LDA+U run on monoclinic AlNbO4 (C2/m) finished: calculated widest DOS gap near the Fermi level E_F = 3.615 eV, calculated ε(lowest unoccupied) − ε(highest occupied) = 3.615 eV
HSE06 run on CaPdBi (F-43m, no. 216), (110) facet, 11.8 Å thick layer finished: vacuum work function = 3.67 eV
LDA run on C15 NbCo2 (Fd-3m, no. 227), Sn on the Co site, 1-in-16 replacement finished: DOS within ~0.4 eV of E_F = 1.484 states/eV per atom
LDA run on WMo3P6Sb2 (Cm) (remark: doubtful: it includes the strain energy of another functional's geometry) finished: ΔE_f = -0.37 eV/atom